First-principles data

[transition-state theory on HSE06-D3(BJ)//r2SCAN+rVV10 with a ωB97M-V cluster correction] amorphous SiO2 surface with a coverage of 4.1 OH/nm², etch step (*O)2SiF2 + HBr(g) → (*O)SiBrF2 + *OH (HBr breaking the Si-O back bond; once the site has reacted with 1 HF), at the Si atom initially bonded to two F (1.57, 1.58 Å) and two O (1.60, 1.61 Å), 1.61 Å bond cleaved, 1.45 nm² surface cell (remark: r2SCAN+rVV10 missed its lab check on barriers; one patch of a glass that a learned potential made; one site of one small amorphous model; the surface is metastable, as it has a lower form): base-10 logarithm of the reaction rate in s⁻¹ per unoccupied site, starting from the gaseous reactant at 1 Torr and 25 °C = -15.7, base-10 logarithm of the reaction rate in s⁻¹ per unoccupied site, starting from the gaseous reactant at 1 Torr and 250 °C = -8.1, base-10 logarithm of the reaction rate in s⁻¹ per unoccupied site, starting from the gaseous reactant at 1 Torr and 600 °C = -4.0, base-10 logarithm of the first-order rate constant in s⁻¹ for reaction of the adsorbed reactant at 25 °C = -12.9, base-10 logarithm of the first-order rate constant in s⁻¹ for reaction of the adsorbed reactant at 250 °C = -2.3, base-10 logarithm of the first-order rate constant in s⁻¹ for reaction of the adsorbed reactant at 600 °C = 3.3